Computed values

ScPd5Te (P4/mmm), S substituting for Te (STe), 1 of 4 replaced
functional: DFT-PBEsol
electronic DOS in a window of about ±0.4 eV centered on the Fermi energy: 0.367 states/eV per atom

Ag4Cu5 (P3m1)
functional: N12-SX
electronic DOS in a window of about ±0.4 eV centered on the Fermi energy: 0.230 states/eV per atom

HfPd5Al (P4/mmm), Pt substituting for Pd (PtPd) (12-fold site), 1 of 20 replaced
functional: DFT-PBEsol
electronic DOS in a window of about ±0.4 eV centered on the Fermi energy: 0.224 states/eV per atom

Ti2CuH2 (I4/mmm), Au substituting for Cu (AuCu), 1 of 5 replaced
functional: optPBE-vdW
electronic DOS in a window of about ±0.4 eV centered on the Fermi energy: 0.825 states/eV per atom

Ca2Cu2AsSb (P-6m2), neutral As vacancy, 24-atom cell
functional: DFT-PBEsol
electronic DOS in a window of about ±0.4 eV centered on the Fermi energy: 0.236 states/eV per atom

Pt5CdP (P4/mmm)
functional: DFT-PBEsol
electronic DOS in a window of about ±0.4 eV centered on the Fermi energy: 0.450 states/eV per atom

UScS3 (Cmcm)
functional: DFT-r2SCAN
electronic DOS in a window of about ±0.4 eV centered on the Fermi energy: 0.521 states/eV per atom
spin polarization near the Fermi level: 77.62 %
largest local magnetic moment (spin contribution): 2.539 μB

Nb3WCr8 (P3m1), Zr substituting for Nb (ZrNb) (next to 12 Cr, 3 Nb and 1 W), 1 of 9 replaced
functional: HISS
remark: doubtful: the cell isn't fully relaxed
electronic DOS in a window of about ±0.4 eV centered on the Fermi energy: 0.554 states/eV per atom

Sr2PdNi3Ge4 (C222)
functional: DFT-PBEsol
electronic DOS in a window of about ±0.4 eV centered on the Fermi energy: 0.588 states/eV per atom

RuCoGaSi (F-43m), neutral vacancy on the Co sublattice (VCo), supercell of 32 atoms
functional: DFT-r2SCAN
electronic DOS in a window of about ±0.4 eV centered on the Fermi energy: 0.337 states/eV per atom

YNb2Al4 (I4/mmm), neutral Nb-on-Al antisite defect (NbAl), supercell of 28 atoms
functional: optB88-vdW
remark: doubtful: the average over energy may be far from the value at the Fermi level itself, and can even change the other way
electronic DOS in a window of about ±0.4 eV centered on the Fermi energy: 0.627 states/eV per atom

Sr2CuO3 (Immm), Cd substituting for Sr (CdSr), 1 of 10 replaced
functional: DFT-HSE06
electronic DOS in a window of about ±0.4 eV centered on the Fermi energy: 0.097 states/eV per atom

Ta3TiVC5 (R3m)
functional: optB86b-vdW
electronic DOS in a window of about ±0.4 eV centered on the Fermi energy: 0.364 states/eV per atom

MnAu2Al (P4/mmm)
functional: DFT-r2SCAN
remark: not the ground state
electronic DOS in a window of about ±0.4 eV centered on the Fermi energy: 0.366 states/eV per atom
spin polarization near the Fermi level: -27.85 %
largest local magnetic moment (spin contribution): 4.236 μB

Ir2AuZn4 (Cmmm), Al substituting for Zn (AlZn) (11-fold site), 1 of 16 replaced
functional: DFT-PBEsol
electronic DOS in a window of about ±0.4 eV centered on the Fermi energy: 0.279 states/eV per atom

Ti5Pt3 (P-4m2), Au substituting for Pt (AuPt) (12-fold site), 1 of 12 replaced
functional: HSE12
electronic DOS in a window of about ±0.4 eV centered on the Fermi energy: 0.429 states/eV per atom

Mo7Ni (Im-3m), Pd substituting for Ni (PdNi), 1 of 4 replaced
functional: TM
electronic DOS in a window of about ±0.4 eV centered on the Fermi energy: 0.869 states/eV per atom

VCoGe (Pnma)
functional: HSE12s
electronic DOS in a window of about ±0.4 eV centered on the Fermi energy: 0.305 states/eV per atom

Sc4CN (P2/m), neutral vacancy on the C sublattice (VC), supercell of 24 atoms
functional: DFT-HSE06
electronic DOS in a window of about ±0.4 eV centered on the Fermi energy: 0.621 states/eV per atom

VCrIrSi (F-43m), In substituting for Si, 25% In
functional: SOGGA
electronic DOS in a window of about ±0.4 eV centered on the Fermi energy: 0.671 states/eV per atom

Nb5Se4 (I4/m), Ca substituting for Nb (CaNb) (12-fold site), 1 of 15 replaced
functional: DFT-HSE06
electronic DOS in a window of about ±0.4 eV centered on the Fermi energy: 0.394 states/eV per atom

ordered ScTe0.5Se0.5 (R-3m), neutral Te self-interstitial (Te_{i}), supercell of 28 atoms
functional: r²SCAN+rVV10
electronic DOS in a window of about ±0.4 eV centered on the Fermi energy: 0.576 states/eV per atom

Mg6LaSc (P4/mmm), Zr substituting for Sc, 1 in 4
functional: DFT-PBEsol
electronic DOS in a window of about ±0.4 eV centered on the Fermi energy: 0.561 states/eV per atom

Hf5TaRu6 (Immm)
functional: MS0
electronic DOS in a window of about ±0.4 eV centered on the Fermi energy: 0.440 states/eV per atom